DFT results

C16H10F2O3 in P-1 by r2SCAN+rVV10 => VB1–VB2 splitting 0.25 eV
monoclinic InO$_6$Rb$_3$Y$_2$ in No. 12 by r2SCAN meta-GGA => VB1–VB2 splitting 0.02 eV
triclinic C$_{12}$H$_8$O$_3$ in No. 2 by r2SCAN+rVV10 => VB1–VB2 splitting 0.22 eV
rhombohedral Er$_3$Na$_3$S$_8$Te in No. 166 by r2SCAN meta-GGA => VB1–VB2 splitting 0.72 eV
triclinic C$_{20}$H$_{18}$CdN$_8$O$_{10}$ in No. 2 by r2SCAN+rVV10 => VB1–VB2 splitting 0.11 eV
rhombohedral NPZnZr in No. 166 by r2SCAN meta-GGA => VB1–VB2 splitting 0.00 eV
monoclinic Ca$_5$MgS$_6$ in No. 12 by r2SCAN meta-GGA => VB1–VB2 splitting 0.00 eV
rhombohedral Br$_6$InLiSn$_2$ in No. 146 by r2SCAN+rVV10 => VB1–VB2 splitting 0.75 eV
triclinic Ca$_4$O$_{20}$Si$_4$Ti$_3$Zr in No. 2 by r2SCAN meta-GGA => VB1–VB2 splitting 0.06 eV
triclinic C$_{18}$H$_{13}$Cl$_2$N$_3$OS in No. 2 by r2SCAN+rVV10 => VB1–VB2 splitting 0.18 eV
trigonal BiO$_6$PdSb in No. 149 by r2SCAN meta-GGA => VB1–VB2 splitting 0.34 eV
RbSb(AsO4)2 in R-3 by r2SCAN meta-GGA => VB1–VB2 splitting 0.00 eV
CsAg3HfS4 in P-43m by r2SCAN+rVV10 => VB1–VB2 splitting 0.00 eV
monoclinic Al$_2$S$_5$Zn$_2$ in No. 4 by r2SCAN meta-GGA => VB1–VB2 splitting 0.02 eV
trigonal IPdPr in No. 164 by r2SCAN+rVV10 => VB1–VB2 splitting 1.22 eV
C12H8AgN3O3S in #2 by r2SCAN+rVV10 => VB1–VB2 splitting 0.14 eV